Compound & Symmetry & Case & Theory & Remark & Result \\
\hline
ordered In0.2Al0.8Sb & No. 44 & at 300 kelvin & r²SCAN+rVV10 & - & κ_L along a 24 W/mK; b-axis lattice thermal conductivity 16 W/mK; κ_lat (c axis) 18 W/mK \\
TiFeAl2 & No. 216 & at 300 kelvin & DFT-r2SCAN & - & third- to second-order force ratio F_3/F_2 in percent at classical thermal displacements 13; four-phonon share of heat-carrying phonon scattering in per cent 4; percentage of lattice thermal conductivity from wave-like tunnelling 3 \\
La3Sn7 & Cmmm & - & PBEsol with spin–orbit coupling & - & a-axis resistivity at 300 K 40 μΩ·cm; b-axis resistivity at 300 K 79 μΩ·cm; c-axis resistivity at 300 K 60 μΩ·cm \\
margarosanite (Ca2PbSi3O9) & - & - & DFT-r2SCAN & without LO-TO splitting & ω_max(Γ) 1037 cm^-1 \\
Ca2(BO3)Cl & No. 14 & - & DFT-r2SCAN & - & high-frequency relative permittivity 2.90; ionic dielectric constant ε_ion 4.47; n 1.70; linear birefringence 0.055; reflectance in the transparent region below the gap 0.068; optical polarizability 9.65 Å³ per formula unit \\
MgMoO4 (magnesium molybdate) & No. 63 & - & DFT-r2SCAN & - & avg. on-site spring constant k of Mg 141 N/m; avg. on-site spring constant k of Mo 986 N/m; avg. on-site spring constant k of O 274 N/m \\
SrSn4Te5 & No. 71 & - & r²SCAN with spin–orbit coupling & The undoped crystal's own electrons and holes change the coefficient by 10 μV/K or more up to 10¹⁸ per cm³ at 600 K and up to 10¹⁹ at 900 K, and the second set's often at heavier doping and lower temperature too. Those values hang on the gap, and on giving electrons and holes the same relaxation time. r2SCAN usually makes a gap too narrow. HSE06 gives these bands a gap of 0.48 eV & thermopower of the undoped material at 300 K assuming DOS-proportional scattering 324 μV/K; thermopower of the undoped material at 600 K assuming DOS-proportional scattering 199 μV/K; thermopower of the undoped material at 900 K assuming DOS-proportional scattering 123 μV/K \\
KH4C2PO6 & P21 & - & DFT-r2SCAN & - & largest ω_LO among the polar modes 3113 cm^-1 \\
Sr4Fe3MoO12 & P4/mmm & - & r²SCAN+U & has imaginary modes & most negative phonon frequency -133 cm^-1; maximum phonon wavenumber 866 cm^-1 \\
Ge3Si2O(PO4)6 & No. 163 & at 600 kelvin & DFT-r2SCAN & - & third- to second-order force ratio F_3/F_2 in percent at classical thermal displacements 17; four-phonon share of heat-carrying phonon scattering in per cent 28; percentage of lattice thermal conductivity from wave-like tunnelling 59 \\
FeIn2AlO6 & R3 & - & r²SCAN+U and HSE06 & - & stiffness coefficient c15 5.4 GPa \\
Sr2PdO3 & Immm & holes & r²SCAN with spin–orbit coupling & The undoped crystal's own electrons and holes change the coefficient by 10 μV/K or more up to 10¹⁹ per cm³ at 600 K and up to 10²⁰ at 900 K, and the second set's often at heavier doping and lower temperature too. Those values, of which some even have their sign reversed, hang on the gap, and on giving electrons and holes the same relaxation time. r2SCAN usually makes a gap too narrow. HSE06 gives these bands a gap of 2.03 eV & thermopower S with 1e+18 carriers/cm³ at 600 K -218 μV/K; thermopower S with 1e+19 carriers/cm³ at 600 K 417 μV/K; thermopower S with 1e+20 carriers/cm³ at 600 K 390 μV/K; thermopower S with 1e+21 carriers/cm³ at 600 K 195 μV/K \\